Simulation summary

* monoclinic CoCu4(100) slab [C2/m], d_slab = 10.9 Å: DFT (PBEsol) N(E) within ~0.2 eV of EF 0.820 states/eV per atom, spin polarisation near the Fermi level -56.38 %, largest local spin magnetic moment μ_spin 1.556 Bohr magnetons
* rhombohedral C2HfSi [R3m], V_Si^0 defect, cell size N_atoms = 28: r2SCAN meta-GGA (remark: doubtful) calculated max. energy gap near EF 0.407 eV